Simulation summary

DD-RSH-CAM predicts that magnesite (MgCO3) (R-3c) has a theoretical Eg^dir − Eg (DD-RSH-CAM) of 0.44 eV.
DD-RSH-CAM with spin-orbit coupling gives defect chalcopyrite CdIn2Te4 a theoretical Eg^dir − Eg (DD-RSH-CAM) of 0.00 eV.
DD-RSH-CAM with spin-orbit coupling gives MgSnP2 (I-42d) a theoretical Eg^dir − Eg (DD-RSH-CAM) of 0.00 eV.
DD-RSH-CAM with spin-orbit coupling predicts that Cs2B4O7 (No. 43) has a theoretical Eg^dir − Eg (DD-RSH-CAM) of 0.00 eV.